First-principles data

Q: What does RPBE give for NH on clean Mo(110) (coverage 0.89 per nm², intact)?
A: The shortest interfacial N-Mo bond, adsorbate N to substrate Mo is 2.10 Å.